PET-OMat-S (machine-learned potential) gives MgZnMo2N4 (space group P-3m1) an elastic constant C44 of 60.23 GPa, a Poisson's ratio (Hill average) of 0.292, a longitudinal speed of sound in a polycrystal of 7.613 km/s, a transverse speed of sound in a polycrystal of 4.128 km/s and an elastic Debye temperature of 635.9 K. OFR2 predicts that CoNiAl2 (space group P4/mmm) has a magnetic moment of 0.23 μB/atom. DFT-PBEsol gives CaB$_{2}$HfO$_{6}$ (space group R$\bar{3}$c) (-2.4% biaxial strain parallel to (0001)) a static dielectric constant of 11.3. DFT-HSE06 gives fluorite-type LuH$_{2}$ (space group Fm$\bar{3}$m) (under +4.5% shear between [001] and [110]) a density of states within about 0.2 eV of the Fermi level of 0.161 states/eV per atom, a mean Fermi velocity of 8.741 10⁵ m/s, an energy relative to the unstrained cell of 5.494 meV/atom and a shear stress of 3.717 GPa. r2SCAN+D3(BJ) gives Ta$_{2}$CSeTe (space group Cm) a density of states within about 0.4 eV of the Fermi level of 0.185 states/eV per atom. DFT-HSE06 predicts that SnSi$_{2}$Ge$_{3}$N$_{8}$ (space group Pm) has an electron effective mass of 0.33 m_e. DFT-PBEsol predicts that CsGaGeBrCl$_{5}$ (space group P1) has an elastic Debye temperature of 135.4 K. DFT-r2SCAN gives La$_{2}$GaAl$_{2}$Ge (space group P$\bar{6}$m2) (under biaxial strain of +1% in the (0001) plane, other dimensions fixed) a lowest optical phonon at the zone centre (negative if imaginary) of 42.71 cm⁻¹. DFT-HSE06 gives CsNiH (space group Cmcm) a formation energy of 0.03 eV/atom. DFT-r2SCAN gives Ba$_{3}$FeBi$_{2}$O$_{9}$ (space group P$\bar{3}$m1) (under +6.75% shear between [11$\bar{2}$0] and [1$\bar{1}$00]) a density of states within about 0.4 eV of the Fermi level of 0.088 states/eV per atom, a spin polarisation near the Fermi level of -14.87 %, a largest spin moment on one atom of 3.818 μB, an energy relative to the unstrained cell of 15.50 meV/atom and a shear stress of 4.898 GPa. PET-OMat-S (machine-learned potential) predicts that Nb8Ag (space group I4/mmm) (+1% biaxial strain in the (001) plane) (remark: without LO-TO splitting) has a highest zone-center phonon of 205 cm-1. DFT-PBEsol predicts that CsKLiBi (space group R3m) (remark: doubtful: two programs disagree under PBEsol) has a volume of 42.2 Å³/atom. DFT-PBEsol predicts that YPb$_{2}$BiO$_{6}$ (space group C2/m) (with the lattice vectors of YPb$_{2}$SbO$_{6}$) has a mean electronic relative permittivity of 6.350 and a long-wavelength refractive index (mean over directions) of 2.520. r2SCAN+rVV10 predicts that CrFe$_{4}$Pt (space group F$\bar{4}$3m) has a formation energy of 0.13 eV/atom. optB88-vdW predicts that ordered MoS$_{1.25}$Se$_{0.75}$ (space group Cm) has a calculated band gap of 0.82 eV. DFT-PBEsol predicts that Cs$_{2}$CaCdP$_{2}$ (space group P$\bar{4}$m2) (remark: without LO-TO splitting) has a highest zone-center phonon of 284 cm-1. AFQMC predicts that KLi$_{2}$CuO$_{2}$ (space group I4/mmm) has a cohesive energy of 3.645 eV/atom. DFT-PBEsol gives L12 NbRh$_{3}$ (-3% biaxial strain parallel to (111)) a lowest optical phonon at the zone centre (negative if imaginary) of 145.2 cm⁻¹. PET-MAD-S 1.6 (machine-learned potential) gives Ga$_{2}$AlN$_{2}$As (space group P3m1) (6 GPa) (remark: without LO-TO splitting) a highest zone-center phonon of 740 cm-1. AM05 gives MgZn2S3 (space group P31m) a formation energy of -0.93 eV/atom. HSEsol predicts that InGa$_{2}$Al$_{3}$Sb$_{6}$ (space group P3m1) has a calculated band gap of 0.79 eV. HISS+SOC gives RbHgAlF$_{6}$ (space group P312) (remark: without LO-TO splitting) a highest zone-center phonon of 566 cm-1. DD-RSH-CAM predicts that K$_{2}$PbGeBr$_{6}$ (space group R3) (6 GPa) has a calculated band gap of 3.82 eV. DFT-PBEsol predicts that Ti$_{3}$NbCN$_{3}$ (space group P4mm) (remark: without LO-TO splitting) has a highest zone-center phonon of 663 cm-1.